| crystal | space group | case | theory | remark | ¹¹⁵In isotropic hyperfine constant [MHz] | anisotropic ¹¹⁵In hyperfine interaction constant b (A∥ = a + 2b) [MHz] |
|---|---|---|---|---|---|---|
| monoclinic InGaZnO$_4$ (indium gallium zinc oxide) | P2/m, No. 10 | Co incorporated on the Ga sublattice, Ga and Zn ordered in rows, charge 0, spin 2, about Cs symmetry, nucleus: In with 6 O at 2.16 to 2.24 Å, 3.66 Å from the atom with the most spin | DFT-HSE06 | the isotropic part lacks core polarization | -3.67 | 0.39 |
| bixbyite diindium trioxide | - | O vacancy, charge +1, spin 1/2, about C1 symmetry, nucleus: In with 6 O at 2.13 to 2.22 Å, 6.74 Å from the atom with the most spin | DD-PBE0 on HSE06 geometries | probably depends on the cell's size; the isotropic part lacks core polarization | 168 | 1.84 |